Relaxed structures from a DFT study of Cd on Al's site at the Sb core of the 30° Shockley partial in AlSb (F-43m)

They can include metastable forms and reference structures, such as a clean host or a free molecule. Learned potentials proposed many of the starting structures, and made any amorphous part.

The defect in the dipole's cell (Al287CdSb288, charge -1), relaxed in r2SCAN:
576
Lattice="23.3494 -21.4254 1.0394 22.1577 21.4254 -0.9375 0 0 17.4789" pbc="T T T"
Sb 13.61 10.249 -0.397
Al 16.152 11.131 -0.261
Al 31.294 11.143 -0.331
Sb 18.731 6.685 -0.211
Sb 26.31 6.669 -0.178
Al 21.259 7.563 -0.176
Al 28.825 7.555 -0.238
Sb 21.228 10.236 -0.19
Sb 28.79 10.226 -0.243
Al 23.753 11.12 -0.185
Sb 16.182 13.813 -0.233
Al 18.722 14.699 -0.155
Al 26.268 14.681 -0.181
Sb 23.87 3.107 -0.091
Al 18.799 4.013 -0.14
Al 26.384 3.998 -0.118
Sb 23.75 13.791 -0.147
Sb 26.289 17.346 -0.099
Sb 18.791 17.375 -0.062
Al 23.999 0.436 0.04
Al 16.596 0.459 0.029
Al 21.331 18.283 -0.035
Sb 14.155 -0.488 0.101
Al 14.138 -3.169 0.283
Al 29.268 -3.115 0.254
Sb 31.91 -7.556 0.423
Sb 34.463 -3.906 0.417
Al 11.689 -6.883 0.481
Al 34.443 -6.61 0.525
Sb 11.719 -4.263 0.481
Sb 9.135 -7.63 0.642
Al 6.63 -3.164 0.741
Al 37.025 -3.064 0.911
Sb 6.673 -0.514 0.867
Al 4.266 0.464 1.026
Sb 44.897 -0.462 1.17
Al 42.4 0.446 1.235
Sb 4.636 3.126 1.336
Sb 37.191 -0.404 1.368
Al 7.209 4.018 1.448
Sb 7.237 6.705 1.497
Al 37.58 4.079 1.616
Sb 37.622 6.74 1.654
Al 9.79 7.555 1.708
Sb 12.438 3.063 1.841
Sb 35.072 3.258 1.809
Al 32.587 7.619 1.803
Sb 32.569 10.278 1.828
Al 12.344 11.179 1.762
Sb 10.49 -0.682 1.928
Sb 14.912 6.685 1.871
Sb 30.094 6.679 1.938
Sb 17.431 10.248 1.937
Al 14.956 4.003 1.952
Al 30.158 4.004 2.004
Sb 22.526 6.673 2.018
Al 17.446 7.57 1.96
Al 25.048 7.559 2.007
Sb 25.015 10.231 1.996
Al 19.963 11.131 1.993
Al 27.534 11.121 1.95
Sb 19.979 13.808 2.032
Sb 27.527 13.79 1.985
Al 22.507 14.7 2.049
Sb 32.739 -0.451 2.119
Sb 20.075 3.116 2.069
Sb 27.652 3.108 2.07
Al 22.596 4.001 2.082
Sb 22.564 17.376 2.143
Al 25.091 18.285 2.117
Sb 25.301 -0.457 2.219
Al 12.844 0.421 2.215
Al 20.237 0.447 2.242
Al 27.812 0.437 2.181
Sb 17.732 -0.447 2.287
Sb 20.404 -18.298 2.398
Al 22.927 -17.394 2.365
Sb 22.997 -14.717 2.446
Al 22.99 -6.688 2.449
Sb 22.927 -4.014 2.374
Al 17.872 -3.12 2.397
Al 25.448 -3.127 2.381
Al 17.975 -13.806 2.506
Al 25.527 -13.828 2.46
Sb 17.978 -11.135 2.53
Sb 25.549 -11.148 2.486
Al 28.08 -10.257 2.535
Al 20.495 -10.249 2.484
Sb 20.47 -7.575 2.463
Sb 28.071 -7.578 2.503
Al 15.417 -6.703 2.542
Sb 15.372 -4.028 2.489
Sb 30.563 -4.008 2.481
Al 33.09 -3.074 2.533
Al 30.604 -6.685 2.584
Al 10.414 -3.266 2.577
Al 35.054 0.719 2.619
Sb 33.167 -11.172 2.692
Al 12.937 -10.288 2.671
Sb 12.92 -7.628 2.701
Sb 35.716 -7.549 2.741
Al 7.876 -6.722 2.838
Sb 7.885 -4.061 2.899
Al 38.266 -6.697 2.981
Cd 8.157 0.495 3.028
Sb 38.325 -4.019 3.07
Al 40.889 -3.142 3.171
Sb 3.096 -0.459 3.24
Al 0.604 0.451 3.301
Sb 41.149 -0.473 3.4
Al 38.653 0.4 3.503
Sb 8.528 3.196 3.63
Sb 38.804 3.101 3.75
Al 11.077 3.959 3.948
Sb 11.099 6.656 3.922
Al 36.369 7.609 3.859
Al 33.869 4.179 4.005
Sb 33.83 6.817 3.994
Al 13.622 7.58 4.032
Sb 13.621 10.271 3.973
Al 31.31 11.144 4.031
Al 28.833 7.569 4.127
Sb 28.798 10.24 4.124
Al 16.158 11.149 4.11
Sb 16.178 13.831 4.142
Sb 16.251 3.116 4.178
Sb 31.426 3.108 4.176
Al 18.785 4.001 4.235
Al 26.385 3.999 4.248
Sb 18.723 6.677 4.161
Sb 26.319 6.673 4.188
Al 21.252 7.561 4.195
Sb 21.23 10.236 4.179
Al 23.755 11.125 4.184
Sb 23.764 13.8 4.222
Al 18.718 14.705 4.22
Al 26.286 14.695 4.187
Al 31.519 0.412 4.329
Sb 23.874 3.11 4.275
Sb 18.775 17.38 4.32
Sb 26.338 17.367 4.273
Al 21.312 18.284 4.34
Sb 21.537 -0.453 4.415
Sb 29.019 -0.459 4.411
Al 24.039 0.44 4.395
Al 16.4 0.451 4.44
Sb 24.174 -18.293 4.543
Al 21.658 -3.124 4.549
Sb 13.876 -0.467 4.55
Al 19.149 -17.401 4.599
Al 26.718 -17.398 4.56
Sb 26.789 -14.716 4.647
Al 21.736 -13.825 4.637
Sb 24.258 -7.581 4.643
Al 19.207 -6.69 4.649
Sb 19.148 -4.018 4.579
Sb 26.729 -4.021 4.589
Al 29.254 -3.121 4.631
Sb 19.217 -14.72 4.673
Al 29.327 -13.82 4.718
Sb 21.752 -11.146 4.666
Sb 29.359 -11.135 4.735
Al 16.721 -10.254 4.726
Al 24.277 -10.257 4.666
Sb 16.696 -7.585 4.711
Al 26.786 -6.695 4.673
Al 14.09 -3.136 4.664
Sb 14.216 -11.161 4.822
Sb 31.916 -7.552 4.793
Sb 34.482 -3.903 4.781
Al 31.901 -10.248 4.853
Al 11.623 -6.687 4.866
Al 34.451 -6.609 4.891
Sb 11.582 -3.993 4.867
Sb 9.129 -7.615 5.002
Al 6.698 -3.14 5.154
Al 35.115 0.718 5.233
Al 37.066 -3.097 5.26
Sb 6.909 -0.488 5.333
Al 4.432 0.444 5.415
Sb 44.823 -0.459 5.562
Al 42.326 0.449 5.639
Sb 37.429 -0.472 5.715
Sb 4.65 3.127 5.694
Al 7.203 4.047 5.769
Sb 7.242 6.723 5.883
Al 37.608 4.08 5.955
Sb 37.632 6.741 6.022
Sb 35.117 3.234 6.132
Al 9.797 7.56 6.069
Al 12.345 11.183 6.133
Sb 12.396 3.06 6.218
Sb 14.9 6.669 6.245
Al 32.581 7.63 6.205
Sb 32.566 10.286 6.209
Al 14.939 3.982 6.333
Al 30.148 4.009 6.341
Sb 30.089 6.684 6.306
Al 17.438 7.561 6.331
Sb 17.428 10.241 6.304
Al 27.531 11.111 6.322
Sb 20.08 3.116 6.435
Sb 27.644 3.109 6.439
Al 22.601 4 6.45
Sb 22.528 6.672 6.385
Al 25.049 7.556 6.373
Sb 25.012 10.228 6.365
Al 19.962 11.126 6.362
Sb 19.982 13.802 6.398
Sb 27.517 13.779 6.361
Al 22.51 14.698 6.415
Sb 32.959 -0.39 6.472
Sb 22.566 17.374 6.503
Al 25.09 18.289 6.471
Sb 17.76 -0.454 6.587
Sb 25.27 -0.461 6.61
Al 20.258 0.447 6.574
Al 27.769 0.437 6.582
Al 22.915 -17.393 6.735
Sb 22.924 -4.017 6.749
Sb 20.388 -18.297 6.772
Sb 22.992 -14.715 6.815
Al 25.521 -13.819 6.829
Sb 20.469 -7.575 6.838
Al 22.988 -6.69 6.822
Sb 15.377 -4.038 6.829
Sb 30.588 -3.986 6.845
Al 17.876 -3.126 6.751
Al 25.443 -3.13 6.754
Al 12.647 0.434 6.787
Al 17.982 -13.804 6.872
Sb 17.981 -11.133 6.903
Sb 25.55 -11.14 6.855
Al 20.497 -10.248 6.856
Al 28.082 -10.248 6.908
Sb 28.081 -7.567 6.872
Al 15.424 -6.71 6.897
Al 33.121 -3.04 6.89
Al 12.936 -10.291 7.004
Sb 12.923 -7.631 6.992
Al 30.617 -6.669 6.951
Sb 33.169 -11.168 7.064
Sb 35.712 -7.546 7.116
Al 7.873 -6.772 7.218
Al 10.368 -3.272 7.175
Sb 7.865 -4.119 7.311
Al 38.26 -6.691 7.363
Sb 38.306 -4.011 7.47
Al 40.867 -3.131 7.554
Sb 3.091 -0.452 7.555
Al 0.606 0.46 7.634
Al 7.958 0.472 7.587
Sb 10.348 -0.654 7.803
Sb 41.056 -0.455 7.821
Al 38.552 0.474 7.963
Sb 8.452 3.108 7.974
Sb 38.787 3.148 8.135
Al 36.365 7.614 8.223
Al 11.044 3.921 8.329
Al 33.868 4.055 8.346
Sb 11.062 6.625 8.294
Sb 33.855 6.726 8.35
Sb 13.61 10.252 8.342
Al 13.6 7.555 8.401
Al 31.297 11.134 8.407
Sb 16.275 3.115 8.544
Sb 31.391 3.134 8.533
Sb 18.73 6.685 8.529
Al 28.825 7.554 8.501
Sb 21.23 10.239 8.55
Sb 28.791 10.224 8.496
Al 16.152 11.132 8.478
Sb 16.182 13.814 8.507
Al 31.605 0.472 8.615
Sb 23.87 3.107 8.647
Al 18.798 4.012 8.601
Al 26.384 3.997 8.621
Sb 26.31 6.669 8.561
Al 21.259 7.565 8.564
Al 23.756 11.125 8.554
Sb 23.757 13.799 8.594
Al 18.722 14.699 8.585
Al 26.276 14.691 8.558
Sb 26.299 17.365 8.643
Sb 29.098 -0.449 8.745
Sb 18.788 17.375 8.678
Al 21.327 18.283 8.706
Sb 21.489 -0.452 8.794
Al 23.999 0.435 8.778
Al 16.564 0.456 8.777
Sb 24.175 -18.288 8.906
Al 26.718 -17.39 8.912
Sb 19.132 -4.015 8.95
Al 21.645 -3.124 8.919
Sb 14.108 -0.486 8.856
Al 19.148 -17.395 8.977
Sb 19.216 -14.716 9.046
Sb 26.786 -14.71 9.012
Al 21.736 -13.823 9.009
Sb 21.757 -11.145 9.036
Al 24.281 -10.255 9.038
Sb 24.266 -7.578 9.012
Al 19.195 -6.689 9.02
Al 26.793 -6.688 9.042
Sb 26.74 -4.013 8.956
Al 14.138 -3.168 9.026
Al 29.269 -3.116 8.994
Al 29.323 -13.814 9.095
Sb 29.356 -11.131 9.11
Al 16.71 -10.256 9.095
Sb 16.682 -7.584 9.083
Sb 14.194 -11.142 9.188
Al 31.899 -10.249 9.224
Sb 31.91 -7.554 9.166
Al 11.686 -6.866 9.228
Sb 11.708 -4.236 9.228
Sb 34.462 -3.906 9.157
Al 34.443 -6.609 9.266
Sb 9.139 -7.64 9.378
Al 6.648 -3.153 9.51
Al 37.023 -3.064 9.65
Sb 6.69 -0.464 9.713
Al 4.242 0.481 9.798
Sb 44.882 -0.462 9.919
Al 42.388 0.448 9.979
Sb 37.188 -0.404 10.104
Sb 4.608 3.14 10.071
Al 7.18 4.008 10.153
Sb 7.236 6.692 10.249
Al 37.58 4.077 10.354
Sb 37.622 6.738 10.391
Al 9.788 7.547 10.447
Sb 35.071 3.258 10.548
Al 32.589 7.613 10.541
Al 12.341 11.172 10.503
Sb 12.436 3.071 10.569
Sb 14.908 6.681 10.609
Sb 32.573 10.27 10.565
Sb 10.431 -0.672 10.729
Al 14.963 4.002 10.693
Al 30.159 4.002 10.743
Sb 30.095 6.677 10.676
Al 17.444 7.568 10.7
Al 25.047 7.557 10.746
Sb 17.428 10.246 10.676
Sb 25.014 10.23 10.735
Al 19.962 11.13 10.733
Al 27.533 11.114 10.69
Sb 27.523 13.784 10.725
Sb 20.076 3.115 10.807
Sb 27.652 3.108 10.808
Al 22.597 4 10.821
Sb 22.526 6.672 10.757
Sb 19.978 13.807 10.772
Al 22.507 14.699 10.789
Sb 32.738 -0.451 10.859
Al 27.813 0.436 10.919
Sb 22.559 17.375 10.883
Al 25.086 18.282 10.858
Sb 17.731 -0.451 11.02
Sb 25.303 -0.457 10.956
Al 12.817 0.442 10.981
Al 20.237 0.446 10.978
Sb 20.4 -18.297 11.139
Al 22.922 -17.392 11.105
Sb 22.929 -4.015 11.111
Al 17.876 -3.124 11.135
Al 25.449 -3.127 11.119
Sb 22.992 -14.715 11.186
Al 17.975 -13.807 11.244
Al 25.522 -13.826 11.201
Sb 25.546 -11.146 11.228
Al 20.496 -10.25 11.222
Sb 20.471 -7.577 11.201
Sb 28.069 -7.575 11.246
Al 22.991 -6.689 11.187
Sb 15.377 -4.034 11.225
Sb 30.562 -4.008 11.222
Sb 17.979 -11.137 11.268
Al 28.076 -10.252 11.283
Al 15.422 -6.708 11.28
Al 30.603 -6.685 11.325
Al 10.4 -3.288 11.345
Al 33.089 -3.075 11.273
Sb 33.164 -11.179 11.434
Al 12.939 -10.294 11.405
Sb 12.925 -7.633 11.435
Al 35.052 0.72 11.358
Sb 35.713 -7.555 11.482
Al 7.878 -6.762 11.576
Sb 7.887 -4.101 11.641
Al 38.263 -6.701 11.721
Sb 38.32 -4.022 11.81
Al 8.161 0.451 11.759
Al 40.882 -3.144 11.91
Sb 3.072 -0.461 11.991
Al 0.581 0.456 12.049
Sb 41.135 -0.474 12.14
Al 38.643 0.4 12.243
Sb 8.5 3.079 12.325
Sb 38.8 3.101 12.491
Al 36.369 7.604 12.596
Al 11.078 3.905 12.693
Al 33.868 4.178 12.745
Sb 11.072 6.612 12.663
Sb 33.83 6.816 12.735
Sb 13.609 10.248 12.713
Al 13.606 7.551 12.772
Al 16.149 11.136 12.85
Al 31.313 11.129 12.77
Sb 16.255 3.112 12.917
Sb 31.425 3.107 12.915
Sb 18.723 6.676 12.9
Sb 26.319 6.671 12.927
Al 21.253 7.561 12.935
Al 28.834 7.566 12.866
Sb 21.23 10.236 12.918
Sb 28.799 10.236 12.863
Al 23.756 11.126 12.924
Sb 16.171 13.82 12.881
Al 26.291 14.697 12.928
Sb 23.875 3.11 13.014
Al 18.789 4 12.974
Al 26.386 3.998 12.987
Sb 23.767 13.803 12.961
Al 18.711 14.699 12.959
Sb 26.343 17.375 13.011
Sb 21.542 -0.454 13.148
Al 24.043 0.44 13.132
Al 31.518 0.412 13.069
Sb 18.767 17.375 13.059
Al 21.303 18.28 13.08
Sb 29.018 -0.458 13.151
Al 16.41 0.446 13.174
Sb 24.166 -18.291 13.285
Al 19.145 -17.4 13.34
Al 26.708 -17.393 13.307
Sb 19.151 -4.02 13.316
Sb 26.727 -4.018 13.329
Al 21.66 -3.125 13.287
Sb 13.886 -0.474 13.284
Sb 19.214 -14.72 13.414
Sb 26.782 -14.713 13.39
Al 21.733 -13.824 13.378
Sb 21.75 -11.145 13.407
Al 24.274 -10.256 13.408
Sb 16.7 -7.589 13.449
Sb 24.257 -7.58 13.384
Al 19.21 -6.692 13.387
Al 26.783 -6.691 13.414
Al 14.099 -3.145 13.4
Al 29.253 -3.12 13.371
Al 29.323 -13.829 13.465
Sb 29.358 -11.142 13.477
Al 16.722 -10.258 13.464
Sb 31.914 -7.557 13.534
Sb 34.48 -3.906 13.522
Sb 14.218 -11.167 13.558
Al 31.899 -10.253 13.595
Al 11.631 -6.706 13.602
Al 34.449 -6.612 13.632
Sb 11.595 -4.014 13.611
Sb 9.136 -7.633 13.741
Al 6.715 -3.161 13.874
Al 37.063 -3.099 14
Sb 6.98 -0.481 13.983
Al 35.112 0.718 13.973
Al 4.449 0.442 14.129
Sb 44.8 -0.462 14.3
Al 42.308 0.451 14.378
Sb 4.645 3.119 14.434
Sb 37.424 -0.473 14.457
Al 7.207 3.988 14.521
Sb 7.249 6.678 14.607
Al 37.606 4.081 14.696
Sb 37.63 6.742 14.763
Al 9.795 7.542 14.815
Sb 35.115 3.235 14.873
Al 32.58 7.628 14.946
Al 12.341 11.173 14.873
Sb 12.4 3.043 14.965
Sb 14.897 6.663 14.985
Sb 30.088 6.683 15.047
Sb 17.425 10.237 15.043
Sb 32.566 10.284 14.953
Al 14.942 3.977 15.072
Al 30.147 4.008 15.081
Sb 22.529 6.672 15.124
Al 17.435 7.557 15.07
Al 25.05 7.555 15.112
Sb 25.012 10.226 15.104
Al 19.96 11.123 15.1
Al 27.531 11.108 15.06
Sb 19.98 13.8 15.136
Sb 27.517 13.775 15.1
Sb 32.957 -0.391 15.212
Sb 20.083 3.116 15.174
Sb 27.643 3.109 15.179
Al 22.603 4 15.189
Al 22.508 14.696 15.153
Sb 22.564 17.372 15.238
Al 25.089 18.287 15.212
Sb 17.776 -0.457 15.316
Al 20.269 0.447 15.307
Al 27.768 0.437 15.322
Sb 25.269 -0.459 15.35
Sb 20.384 -18.296 15.512
Al 22.912 -17.392 15.481
Sb 22.923 -4.016 15.49
Al 17.88 -3.128 15.489
Al 25.442 -3.128 15.495
Al 12.672 0.417 15.526
Sb 22.988 -14.714 15.556
Al 17.98 -13.803 15.614
Al 25.517 -13.82 15.574
Sb 17.979 -11.133 15.645
Sb 25.548 -11.141 15.596
Al 20.495 -10.248 15.597
Al 28.08 -10.247 15.646
Sb 20.467 -7.575 15.579
Sb 28.079 -7.567 15.611
Al 15.427 -6.714 15.634
Al 22.987 -6.689 15.563
Sb 15.382 -4.042 15.567
Sb 30.587 -3.986 15.585
Al 33.12 -3.04 15.63
Al 12.939 -10.302 15.74
Sb 12.93 -7.646 15.728
Al 30.615 -6.669 15.691
Sb 33.166 -11.183 15.802
Sb 35.71 -7.553 15.855
Al 7.875 -6.78 15.949
Al 10.38 -3.292 15.912
Sb 7.872 -4.131 16.037
Al 38.257 -6.696 16.103
Sb 38.304 -4.015 16.209
Al 40.865 -3.133 16.294
Sb 3.093 -0.454 16.267
Al 8.004 0.454 16.301
Al 0.608 0.459 16.351
Sb 10.391 -0.682 16.515
Sb 41.052 -0.457 16.564
Al 38.549 0.474 16.704
Sb 8.463 3.089 16.731
Sb 38.786 3.148 16.876
Sb 11.064 6.617 17.038
Al 36.364 7.615 16.966
Al 11.053 3.91 17.082
Al 33.867 4.057 17.088
Sb 33.854 6.728 17.093
Al 13.6 7.553 17.143
Sb 16.279 3.116 17.285
Sb 31.39 3.135 17.274
Al 31.604 0.473 17.355
Sb 21.489 -0.451 17.535
Sb 29.096 -0.449 17.485
Sb 24.181 -18.291 17.644
Al 19.147 -17.394 17.719
Al 26.729 -17.401 17.672
Sb 26.789 -14.718 17.749
Sb 19.131 -4.013 17.691
Sb 26.739 -4.012 17.696
Al 21.644 -3.122 17.66
Sb 19.215 -14.716 17.787
Al 21.735 -13.823 17.751
Al 29.328 -13.826 17.821
Sb 21.755 -11.145 17.777
Sb 29.358 -11.141 17.838
Al 16.708 -10.254 17.837
Al 24.28 -10.255 17.779
Sb 16.68 -7.582 17.826
Sb 24.265 -7.578 17.752
Al 19.193 -6.687 17.761
Al 26.792 -6.688 17.781
Sb 14.192 -11.141 17.932
Al 31.898 -10.252 17.96
